Computed values

MgIr5Zn6 (space group Immm)
functional: r2SCAN
distance between the nearest iridium and zinc atoms: 2.55 Å
distance between the nearest magnesium and zinc atoms: 2.66 Å

MgZrGe (space group No. 62)
functional: r2SCAN
distance between the nearest magnesium and germanium atoms: 2.64 Å
distance between the nearest zirconium and germanium atoms: 2.82 Å

FrAs4O6Cl (space group No. 191)
functional: r2SCAN+rVV10
distance between the nearest arsenic and oxygen atoms: 1.80 Å
distance between the nearest francium and oxygen atoms: 3.33 Å
distance between the nearest arsenic and chlorine atoms: 3.53 Å

ZrMn2SiC (space group No. 63)
functional: r2SCAN
distance between the nearest manganese and carbon atoms: 1.83 Å
distance between the nearest manganese and silicon atoms: 2.33 Å
distance between the nearest zirconium and carbon atoms: 2.48 Å

Y6Pd2Si (space group P-62m)
functional: r2SCAN
distance between the nearest yttrium and palladium atoms: 2.91 Å
distance between the nearest yttrium and silicon atoms: 3.00 Å

Hf2ZrZnN (space group No. 63)
functional: r2SCAN
distance between the nearest hafnium and nitrogen atoms: 2.24 Å
distance between the nearest zirconium and nitrogen atoms: 2.28 Å
distance between the nearest zirconium and zinc atoms: 2.79 Å

Li2LaNpF8 (space group No. 82)
functional: r2SCAN
distance between the nearest lithium and fluorine atoms: 1.89 Å
distance between the nearest neptunium and fluorine atoms: 2.38 Å
distance between the nearest lanthanum and fluorine atoms: 2.40 Å

PdCu2Au (space group No. 225)
functional: r2SCAN
distance between the nearest copper and gold atoms: 2.62 Å
distance between the nearest palladium and copper atoms: 2.62 Å

Ca12Bi4PN3 (space group Im-3m)
functional: r2SCAN+rVV10
distance between the nearest calcium and nitrogen atoms: 2.33 Å
distance between the nearest calcium and phosphorus atoms: 2.66 Å
distance between the nearest calcium and bismuth atoms: 3.53 Å

Tl2TeO2F4 (space group No. 12)
functional: r2SCAN+rVV10
distance between the nearest tellurium and oxygen atoms: 1.82 Å
distance between the nearest tellurium and fluorine atoms: 1.94 Å
distance between the nearest thallium and oxygen atoms: 2.93 Å

MnCl2 (space group P-3m1)
functional: r2SCAN+U+rVV10
distance between the nearest manganese and chlorine atoms: 2.54 Å

SrCaBiCmO6 (space group No. 2)
functional: r2SCAN
distance between the nearest bismuth and oxygen atoms: 2.10 Å
shortest Cm–O bond length: 2.28 Å
distance between the nearest calcium and oxygen atoms: 2.34 Å
distance between the nearest strontium and oxygen atoms: 2.49 Å

MgPd4In3 (space group I4/mmm)
functional: r2SCAN
distance between the nearest palladium and indium atoms: 2.80 Å
distance between the nearest magnesium and palladium atoms: 2.81 Å

Ni2VO3(PO4) (space group No. 8)
functional: r2SCAN+U
distance between the nearest phosphorus and oxygen atoms: 1.53 Å
distance between the nearest vanadium and oxygen atoms: 1.70 Å
distance between the nearest nickel and oxygen atoms: 2.00 Å

La4As2PS (space group No. 10)
functional: r2SCAN+rVV10
distance between the nearest lanthanum and phosphorus atoms: 3.01 Å
distance between the nearest lanthanum and arsenic atoms: 3.03 Å
distance between the nearest lanthanum and sulfur atoms: 3.03 Å

TiMo2Ga (space group No. 40)
functional: r2SCAN
distance between the nearest titanium and molybdenum atoms: 2.45 Å
Mo–Mo nearest-neighbor distance: 2.50 Å
distance between the nearest titanium and gallium atoms: 2.74 Å

LiSO3F (space group No. 12)
functional: r2SCAN+rVV10
distance between the nearest sulfur and oxygen atoms: 1.44 Å
distance between the nearest sulfur and fluorine atoms: 1.57 Å
distance between the nearest lithium and oxygen atoms: 1.89 Å

Mg2Al3MoS8 (space group No. 166)
functional: r2SCAN
distance between the nearest aluminum and sulfur atoms: 2.43 Å
distance between the nearest magnesium and sulfur atoms: 2.43 Å
distance between the nearest molybdenum and sulfur atoms: 2.50 Å

Mg6CoMnO8 (space group No. 123)
functional: r2SCAN+U
distance between the nearest cobalt and oxygen atoms: 2.08 Å
distance between the nearest magnesium and oxygen atoms: 2.10 Å
distance between the nearest manganese and oxygen atoms: 2.12 Å

La2Cu7Zn2Al (space group No. 10)
functional: r2SCAN
Cu–Cu nearest-neighbor distance: 2.54 Å
distance between the nearest copper and aluminum atoms: 2.56 Å
distance between the nearest copper and zinc atoms: 2.57 Å
distance between the nearest lanthanum and copper atoms: 2.97 Å

C5H6ClN3O2 (space group No. 2)
functional: r2SCAN+rVV10
distance between the nearest carbon and hydrogen atoms: 1.09 Å
distance between the nearest oxygen and nitrogen atoms: 1.24 Å
distance between the nearest carbon and nitrogen atoms: 1.31 Å
distance between the nearest carbon and chlorine atoms: 1.68 Å

C30H26I2N6Pd (space group No. 2)
functional: r2SCAN+rVV10
distance between the nearest hydrogen and carbon atoms: 1.08 Å
N–N nearest-neighbor distance: 1.31 Å
distance between the nearest nitrogen and carbon atoms: 1.37 Å
C–C nearest-neighbor distance: 1.39 Å
distance between the nearest palladium and carbon atoms: 2.03 Å
distance between the nearest palladium and iodine atoms: 2.63 Å

RbMn3(CO3)4 (space group R32)
functional: r2SCAN+U
distance between the nearest carbon and oxygen atoms: 1.27 Å
distance between the nearest manganese and oxygen atoms: 2.05 Å
distance between the nearest rubidium and oxygen atoms: 2.72 Å

YNiRhIn (space group No. 216)
functional: r2SCAN
distance between the nearest nickel and indium atoms: 2.84 Å
distance between the nearest yttrium and nickel atoms: 2.84 Å
distance between the nearest yttrium and rhodium atoms: 2.84 Å

Hf2TiNi2Pd2As4 (space group Pm)
functional: r2SCAN
distance between the nearest nickel and arsenic atoms: 2.33 Å
distance between the nearest palladium and arsenic atoms: 2.51 Å
distance between the nearest hafnium and arsenic atoms: 2.65 Å
distance between the nearest titanium and arsenic atoms: 2.65 Å

UFeGa5 (space group No. 123)
functional: r2SCAN
distance between the nearest iron and gallium atoms: 2.49 Å
Ga–Ga nearest-neighbor distance: 2.62 Å
distance between the nearest uranium and gallium atoms: 2.99 Å

Ag3Au7Al2 (space group No. 2)
functional: r2SCAN
distance between the nearest gold and aluminum atoms: 2.56 Å
distance between the nearest silver and gold atoms: 2.85 Å

NiPtSbO6 (space group P42nm)
functional: r2SCAN+U
distance between the nearest platinum and oxygen atoms: 1.96 Å
distance between the nearest antimony and oxygen atoms: 1.99 Å
distance between the nearest nickel and oxygen atoms: 2.00 Å

KMg(SO4)2 (space group No. 2)
functional: r2SCAN
distance between the nearest sulfur and oxygen atoms: 1.46 Å
distance between the nearest magnesium and oxygen atoms: 2.05 Å
distance between the nearest potassium and oxygen atoms: 2.81 Å

KPdPuSe3 (space group No. 63)
functional: r2SCAN+rVV10
distance between the nearest palladium and selenium atoms: 2.51 Å
distance between the nearest plutonium and selenium atoms: 2.83 Å
distance between the nearest potassium and selenium atoms: 3.30 Å

Sc6In2N (space group No. 225)
functional: r2SCAN
distance between the nearest scandium and nitrogen atoms: 2.21 Å
distance between the nearest scandium and indium atoms: 3.18 Å

La3Pd2Si3 (space group Cmcm)
functional: r2SCAN
Si–Si nearest-neighbor distance: 2.36 Å
distance between the nearest palladium and silicon atoms: 2.51 Å
distance between the nearest lanthanum and palladium atoms: 3.09 Å
distance between the nearest lanthanum and silicon atoms: 3.12 Å